monoclinic Ni2Si(P2O7)2(001) surface (C2/c) (O-terminated, with O and P beneath) was studied in r2SCAN+U, where its outer atoms move out from slab middle (O) equals -0.07 Å.
Within r2SCAN, stannite CuZn2InS4(110) surface (I-42m) (S-terminated, with 2 Zn beneath, from the bulk band edges) is found to have an ionization energy of 5.59 eV.
S on P's site next to a vacancy of P in zinc-blende InP (F-43m) was studied in r2SCAN, where its binding energy (positive if they attract) (S_P(+1) + v_P(+1) → S_P–v_P(+2)) equals -0.09 eV.
A neutral missing Se atom in sphalerite ZnSe (Se-rich chemical potentials) was studied in r2SCAN, where its unrelaxed formation energy equals 4.59 eV and its change of net moment equals 0.0 μB.
Within r2SCAN with HSE06 band edges, a P atom occupying a Si lattice site in monoclinic Cu2CdSiSeS3 (Cm) (in the growth regime where the defect forms most readily) is found to have a formation energy with Fermi level in mid gap of 2.15 eV.
hexagonal BaAl(BO3)F2(10-12) surface (P-62c) (terminated by F (out of OF), with O (out of OF) and F beneath, from the bulk band edges) was studied in r2SCAN, where its ionization energy equals 7.91 eV.
Within r2SCAN, trigonal BaB12H12(10-10) surface (P31c) (terminated by H (out of BH2), with half a layer of H, BH (out of BH2) and BH beneath) is found to have an outer atoms move out from slab middle (H) of -0.02 Å.
Within r2SCAN+rVV10 with HSE06 band edges, an interstitial Cu atom in hexagonal AcCl3 (P6_3/m) (remark: further charges may be stable) is found to have a unpaired electrons (charge +2) of 1, a unpaired electrons (charge +1) of 0.00 and a unpaired electrons (charge -1) of 0.00.
Au_i migration in hexagonal BN (1+ charge state) was studied in HSE06, where its migration barrier (within the (0 0 1) plane) equals 0.23 eV.
Within r2SCAN with HSE06 band edges, a Cu self-interstitial in monoclinic Cu3PSe3S (Cm) (in the growth regime where the defect forms most readily) is found to have a formation energy with Fermi level at valence band top (charge +1) of 0.78 eV, a formation energy with Fermi level at valence band top (charge 0) of 1.69 eV and a formation energy with Fermi level at valence band top (charge -1) of 3.09 eV.
Within r2SCAN+rVV10 with HSE06 band edges, an In self-interstitial in wurtzite InSb (in the growth regime where the defect forms most readily) (remark: further charges may be stable) is found to have a formation energy with Fermi level in mid gap of 0.87 eV.
A Zr atom occupying an Al lattice site complexed with an Y atom occupying an Al lattice site in 2H-AlN was studied in PBE0, where its transition level above valence band (+1/0) equals 4.73 eV and its transition level above valence band (0/-1) equals 5.34 eV.